Simulation summary

crystal	space group	method	sizes of spin moments (with spin-orbit coupling, V) [μB]
Hf6VBi2	P-62m, no. 189	r²SCAN	0.69